First-principles data

a Ga dangling bond (backed by three As) near the interface of HfO2 on GaAs(110), 1.0 Å into the GaAs from interface 2, the lower (110) face of GaAs against HfO2, total charge 0, reaction: Ga• + H2 → Ga-H + H
functional: r²SCAN+rVV10
remark: one path at one site in one model; not checked against measurements
asymptotic reaction energy (separated reactants to separated products): 1.54 eV

SiO₂ on (001) silicon (model 2), Si dangling bond (backed by three Si, a centre of the Pb family) near the interface, 1.2 Å into the Si from interface 2, total charge 0, reaction: Si• + H2 → Si-H + H
functional: HISS
remark: one path at one site in one model; the same calculation in HSE06 missed its lab check
asymptotic reaction energy (separated reactants to separated products): 1.07 eV

a Si dangling bond (backed by two Si and one Ge) near the interface of HfO2/SiO2 on Si0.75Ge0.25(001) strained to Si, 0.4 Å into the Si0.75Ge0.25 from interface 1, the upper (001) face of Si0.75Ge0.25 against SiO2, total charge 0, reaction: Si• + H2 → Si-H + H
functional: LC-ωPBE
remark: one path at one site in one model; the same calculation in HSE06 missed its lab check
asymptotic reaction energy (separated reactants to separated products): 0.93 eV

a Si dangling bond (backed by two Si and one O) near the interface of Hf0.5Zr0.5O2/SiO2 on Si(001), 0.6 Å into the Si from interface 1, the upper (001) face of Si against SiO2, total charge 0, reaction: Si• + H2 → Si-H + H
functional: r²SCAN
remark: one path at one site in one model; the same calculation in HSE06 missed its lab check
asymptotic reaction energy (separated reactants to separated products): 1.12 eV